First-principles data

At the DFT-r2SCAN level, Ba2PbHfO6 (space group P4/mmm) (remark: doubtful) shows a CBM effective mass of 0.33 m_0.

According to DFT (LDA), scandium orthoniobate (space group P-4m2) (remark: doubtful) has a CBM effective mass of 0.58 m_0.

According to DFT-r2SCAN, Li2BiNbO6 (space group Fm-3m) has a CBM effective mass of 0.27 m_0.

At the DFT (LDA) level, Cs2LiLuCl6 (space group R-3m) (-1.2% uniaxial strain along [11-20]) shows a CBM effective mass of 1.10 m_0.

According to WC, GaAl2AsSb2 (space group Imm2) (remark: doubtful) has a CBM effective mass of 0.05 m_0.

According to DFT (LDA), Na3NbO8 (space group I-42m) has a CBM effective mass of 2.07 m_0.

At the SCAN level, InY3Al2N6 (space group P3m1) shows a CBM effective mass of 0.25 m_0.

At the DFT-PBE level, Ta2O5 (space group Pmmn) (+1.5% uniaxial strain along [010]) (remark: doubtful: the cell may not be fully relaxed) shows a CBM effective mass of 0.44 m_0.

According to rev-vdW-DF2, In5ScN6 (space group Cm) has a CBM effective mass of 0.09 m_0.

According to LAK, HfWO5 (space group Pmc2_1) (remark: doubtful) has a CBM effective mass of 1.05 m_0.

According to PBE+D3(BJ), elemental selenium (space group P3_121) (+2% [11-20] uniaxial strain) has a CBM effective mass of 0.11 m_0.

At the DFT-PBEsol level, ordered Ba0.5Sr0.5TiO3 (space group Amm2) (constrained to the BaSrZr2O6 lattice) shows a CBM effective mass of 1.17 m_0.